DFT results

formula	symmetry	system	method	remark	result
cubic C	Fd-3m, No. 227	As-Be pair (As_C–Be_C), charge +1, atom: Be with 6 C at 1.64 to 1.95 Å and 1 As at 1.97 Å, part of the defect	r2SCAN ΔSCF	such values missed their lab check, which had only other elements; one k-point can split like atoms by about 0.3 eV	Be 1s BE shift referenced to the beryllium-on-carbon defect with charge -2 7.89 eV
cubic AlAs	-	Be-vacancy pair (Be_Al–Va_As), charge 0, atom: Be with 3 As at 2.21 to 2.22 Å, part of the defect	HSE06 ΔSCF on r2SCAN geometries	such values missed their lab check, which had only other elements; one k-point can split like atoms by about 0.3 eV	Be 1s BE shift referenced to the beryllium-on-aluminum defect with charge -1 0.85 eV
zinc-blende InP	F-43m, No. 216	Be-P pair (Be_In–P_In), charge +1, atom: Be with 4 P at 2.19 to 2.49 Å, part of the defect	r2SCAN ΔSCF	such values missed their lab check, which had only other elements; one k-point can split like atoms by about 0.3 eV	Be 1s BE shift referenced to the beryllium-on-indium defect with charge -1 0.73 eV
zinc-blende GaAs	F-43m, No. 216	Be-Ga pair (Be_Ga–Ga_As), charge +1, atom: Be with 3 As at 2.21 to 2.22 Å and 1 Ga at 2.79 Å, part of the defect	PBEsol ΔSCF on r2SCAN geometries	such values missed their lab check, which had only other elements; the ground state's spin is unsure; one k-point can split like atoms by about 0.3 eV; less sure, as charge may have moved towards the hole	Be 1s BE shift referenced to the beryllium-on-gallium defect with charge -1 0.57 eV